DFT results

crystal & space group & system & functional & remark & mean electron mass [m_e] \\
\hline
BaAgPO4 & I-4, tetragonal & - & MGGAC & - & 0.58 \\
CuAsN2 & I-42d, tetragonal & - & HSE06 & - & 0.24 \\
C50H48N6O2 & P-1, triclinic & - & mBEEF & doubtful & 1.59 \\
NaGeP & R3m, rhombohedral & - & TPSS & - & 0.28 \\
CsCdCoH6 & P312, trigonal & pressurized to 12 GPa & AM05 & - & 0.82 \\
GaAl5P4As2 & Cm, monoclinic & - & r2SCAN & doubtful & 0.42 \\
Al6Si5 & R-3c & - & r2SCAN & - & 0.25 \\
CdAt2 & P63mc, hexagonal & - & r2SCAN+rVV10 & - & 0.14 \\
cesium tetrafluoroarsenate(III) & C2, monoclinic & - & HSE06 & - & 1.30 \\
HfGeN2O & Cc & -1.5% biaxial strain in the (001) plane & r2SCAN & - & 0.59 \\
C18H4Cl4N4S4 & P-1 & - & r2SCAN+D3(BJ) & doubtful & 1.68 \\
V2MoO8 & Cmm2, orthorhombic & - & PBEsol & - & 0.88 \\
AlGaS2 & Cm & on the lattice of AlGaSe2 & mBJ & - & 0.36 \\
Sn5S3SeTe & R3m, rhombohedral & - & r2SCAN & doubtful: the gap is so narrow that the bands may be inverted & 0.15 \\
CaHfPb2O6 & P4mm, tetragonal & - & PBEsol & - & 0.28 \\
BiAs3Se6 & P21/m, monoclinic & (001) in-plane biaxial strain of +1.5% & r2SCAN & - & 0.23 \\
CaMgMo2N6 & P1, triclinic & - & vdW-DF & - & 0.76 \\
Zr3PtS8 & P-3m1, trigonal & - & vdW-DF2 & - & 0.77 \\
C6I6 & P21/c & - & rVV10 & - & 0.59 \\
SrCdYTaO6 & F-43m, cubic & fixed SrMgYTaO6 cell & r2SCAN & doubtful: two programs disagree under PBEsol & 0.71 \\
B2PAs & I-42d, tetragonal & +1.6% [001] uniaxial strain, lateral dimensions fixed & PBEsol & - & 0.30 \\
SrAl2ZrO6 & P4/mmm, tetragonal & - & PBEsol & - & 0.59 \\
Hf2ZrTiO8 & Pm & +1% uniaxial strain along [001] & PBEsol & - & 1.27 \\
SnZnSeTe & P63mc & - & AK13 & doubtful & 0.45 \\
K5CuBi2 & R-3m, rhombohedral & - & r2SCAN & - & 0.16 \\
In4GaN5 & I-4 & - & HISS & - & 0.13 \\
Mo2W2S7Te & P3m1, trigonal & [11-20] axis strained uniaxially by +1.6% & rev-vdW-DF2 & doubtful: the gap is so narrow that the bands may be inverted & 0.44 \\
CS2 & P42/mnm & +2.25% biaxial strain in the (001) plane & LDA & - & 0.83 \\
ilmenite-type MgGeO3 & R-3 & -0.5% uniaxial strain along [1-100] & mBJ & - & 0.43 \\
lead zirconate & Amm2, orthorhombic & [001] axis strained uniaxially by +0.75% & r2SCAN & - & 0.36 \\
TiSHCl & R3m, rhombohedral & - & mTASK & - & 1.99 \\
Na2FeC5N6H4O3 & Pnnm & -3% biaxial strain in the (001) plane, other dimensions held & LDA & - & 8.21 \\